crystal	space group	case	method	remark	E<sub>f</sub> [eV/atom]	experiment
Mg<sub>2</sub>O<sub>10</sub>SnTi<sub>3</sub>	Cm, No. 8	-	SevenNet-l3i5 (machine-learned potential)	-	-2.70	-
Hg<sub>2</sub>SSe<sub>2</sub>Zn	Cm, No. 8	-	SevenNet-l3i5 (machine-learned potential)	-	-0.36	-
Al3GaTe2SeS	-	sheet	SevenNet-l3i5 (machine-learned potential)	-	-0.58	-
AlAs<sub>3</sub>Ga<sub>5</sub>NP<sub>2</sub>	Pm, No. 6	-	PBEsol	-	-0.28	-
In3Al3P3Sb2As	P31m	-	LAK	doubtful: it includes the strain energy of another functional's geometry	-0.33	-
NiAs-type VP	P63/mmc	-	PBE	doubtful: it includes the strain energy of another functional's geometry	-0.84	formation enthalpy = -255.2 kJ/mol (298 K, relative to red phosphorus)
ordered Ge<sub>1.5</sub>Si<sub>1.5</sub>N<sub>4</sub>	Cc, No. 9	-	r2SCAN	doubtful: it includes the strain energy of another functional's geometry	-0.71	-
As<sub>3</sub>Br<sub>3</sub>Mn<sub>2</sub>P<sub>2</sub>	P31m, No. 157	-	vdW-DF-cx	doubtful: it includes the strain energy of another functional's geometry	-0.23	-
beta-InSe	-	atomically thin sheet, 1 layer	r2SCAN	doubtful: it includes the strain energy of another functional's geometry	-0.66	-
BaF<sub>7</sub>HSr<sub>3</sub>	Amm2, No. 38	-	PBEsol	-	-3.48	-
BCsSe<sub>3</sub>	P2<sub>1</sub>/c, No. 14	-	PBE	doubtful: it includes the strain energy of another functional's geometry	-0.57	-
PtNiCuAl2	P3m1	-	PBE	doubtful: it includes the strain energy of another functional's geometry	-0.52	-
HfMoO<sub>5</sub>	Pmn2<sub>1</sub>, No. 31	-	PBEsol	-	-2.58	-
Ir<sub>2</sub>MoSi<sub>2</sub>Ta	Pmc2<sub>1</sub>, No. 26	-	PBEsol	-	-0.71	-
ordered Si<sub>1.5</sub>Ge<sub>0.5</sub>C	Imm2, No. 44	-	PBE+D3(BJ)	doubtful: it includes the strain energy of another functional's geometry	0.09	-
CdO<sub>7</sub>V<sub>2</sub>Zn	C2, No. 5	-	r2SCAN	doubtful: it includes the strain energy of another functional's geometry	-2.18	-
Mo<sub>3</sub>S<sub>5</sub>Se	Cm, No. 8	-	LDA	doubtful: it includes the strain energy of another functional's geometry	-1.08	-
ordered AlAs<sub>0.25</sub>P<sub>0.75</sub>	P-43m, No. 215	-	PBE	doubtful: it includes the strain energy of another functional's geometry	-0.59	-
Co<sub>2</sub>GeNiSi<sub>2</sub>Ti<sub>3</sub>	Pm, No. 6	-	vdW-DF-cx	doubtful: it includes the strain energy of another functional's geometry	-0.78	-
MnWSi2	Amm2	-	PET-OMat-S (machine-learned potential)	-	-0.08	-
HfWN2	P-6m2	-	PBE	-	-0.78	-
ordered PtTe<sub>1.25</sub>S<sub>0.75</sub>	P3m1, No. 156	-	LDA	doubtful: it includes the strain energy of another functional's geometry	-0.41	-
α-Cl<sub>3</sub>Ti	-	-	PBE+D3(BJ)	-	-1.72	formation enthalpy = -721.3 kJ/mol (α, 298 K)
ordered Zn<sub>0.5</sub>Cd<sub>0.5</sub>Te<sub>0.25</sub>Se<sub>0.5</sub>S<sub>0.25</sub>	P2, No. 3	-	PBE+D3	doubtful: it includes the strain energy of another functional's geometry	-0.60	-